First-principles data

Formula & Space group & System & Theory & Remark & Surface energy [J/m2] \\
\hline
CdHg₄Se₃Te₂ & Imm2, no. 44 & (100) face, film 8.9 angstroms in thickness & BLYP & doubtful: it includes the strain energy of another functional's geometry & 0.0 \\
Al₃BNP₃ & Cm, no. 8 & (010) face, film 8.7 angstroms in thickness & vdW-DF3-opt2 & doubtful: it includes the strain energy of another functional's geometry & 0.7 \\
InAl₃P₃Sb & R3m, no. 160 & (11-20) face, film 6.1 angstroms in thickness & GGA-PBEsol & - & 0.8 \\
AlVO₄ & Cmcm, no. 63 & (110) face, film 9.1 angstroms in thickness & r2SCAN-L & doubtful: it includes the strain energy of another functional's geometry & 1.5 \\
Fe5Si & P4/mmm & (110) surface, 7.9 Å film & GGA-PBEsol & - & 2.5 \\
CaAg₂Zn₂ & I4/mmm, no. 139 & (100) face, film 8.3 angstroms in thickness & r²SCAN & - & 0.9 \\
pyrite-type ZnO₂ & - & (110) face, film 8.6 angstroms in thickness & PBEsol+U & doubtful: it includes the strain energy of another functional's geometry & 1.5 \\
Ca₂Sc₂Sb₂P & I4/mmm, no. 139 & (100) face, film 9.7 angstroms in thickness & SG4 & doubtful: it includes the strain energy of another functional's geometry & 0.7 \\